First-principles data

In3Ni3Rh3ScY2 in Imm2, #44, under biaxial strain of +1% in the (010) plane | r2SCAN | lowest Γ-point phonon frequency excluding acoustic modes (imaginary reported as negative) 53.36 cm⁻¹
SrIn2S4 in I422 | WC | calculated direct gap Eg,dir 2.183 eV
V2ZrS4Se2 in P-3m1, #164, under biaxial strain of -2.25% in the (0001) plane | PBEsol+DMFT | maximum dynamically screened moment of a d shell in the paramagnetic state 0.746 Bohr magnetons | maximum instantaneous local moment of a d shell 1.931 Bohr magnetons | quasiparticle mass enhancement 1.711
HgZnGe2O6 in R3, #146 | PBEsol (remark: without LO-TO splitting) | maximum zone-center phonon frequency (no LO-TO splitting) 694 cm⁻¹
YNb2Ni2 in I4/mmm | MACE-MPA-0 (machine-learned potential) | formation energy per atom -0.16 eV per atom
InGa3Al2P6 in P3m1 | PET-OMat-S (machine-learned potential) | formation energy per atom -0.44 eV per atom
TiNb2Ru in F-43m, at 9 GPa | HSE06 | atomic volume 15.3 A^3/atom
Au4YMg in F-43m, #216 | r2SCAN+rVV10 | atomic volume 19.7 A^3/atom